First-principles data

phonons alone in PBEsol, with the spins held in order, at 300 K gives tetragonal MnNiAl2 (space group P4/mmm) a phonon-limited resistivity at 300 K of 8.72 μΩ cm and a phonon-limited mean free path of electrons at 300 K of 20.0 nm.